Computed values

At the PW91 level, SrLa2SnO6 (space group No. 155) shows an electron band mass of 0.55 mₑ. According to PBE, InGa4P5 (space group No. 160) (P = 1 GPa) has an electron band mass of 0.09 mₑ. At the PBE level, Cu2GaAlSe4 (space group I-4) (-1.5% uniaxial strain along [001], other dimensions held) shows an electron band mass of 0.07 mₑ. At the PBEsol level, B2NP (space group Cm) (+1.5% biaxial strain in the (001) plane, other dimensions held) shows an electron band mass of 0.46 mₑ. At the WC level, Al4Sb3P (space group P-43m) (+3% uniaxial strain along [111], other dimensions held) shows an electron band mass of 0.20 mₑ. According to PBE, Cd4S3Se (space group No. 160) ((0001) biaxial strain, ε = +2%) has an electron band mass of 0.09 mₑ. At the PBEsol level, Sc3BN4 (space group No. 6) (P = 6 GPa) shows an electron band mass of 0.84 mₑ. At the PBE+D3(BJ) level, selenium (space group No. 152) shows an electron band mass of 0.10 mₑ. At the PBEsol level, Sc3GaO6 (space group No. 146) (P = 20 GPa) shows an electron band mass of 0.89 mₑ. At the GLLB-SC level, Ge4S2SeTe (space group No. 6) ((001) biaxial strain, ε = +1%) shows an electron band mass of 0.28 mₑ. According to PBE, InGaScAlO6 (space group Cm) (+1.5% biaxial strain in the (001) plane) has an electron band mass of 0.33 mₑ. At the PBE level, an isolated sheet of germanium monosulfide shows an electron band mass of 0.10 mₑ. According to PBE, MgGaAlO4 (space group Imma) (+2% biaxial strain in the (001) plane, other dimensions held) has an electron band mass of 0.31 mₑ. At the PBE level, Sr2CdTeO6 (space group No. 12) (with the lattice vectors of Sr2MgTeO6) shows an electron band mass of 0.42 mₑ. According to PBEsol, LaScAl2O6 (space group No. 121) has an electron band mass of 1.28 mₑ. At the PBE+D3(BJ) level, HfZrS4 (space group P-3m1) (-4.5% uniaxial strain along [1-100]) shows an electron band mass of 0.44 mₑ.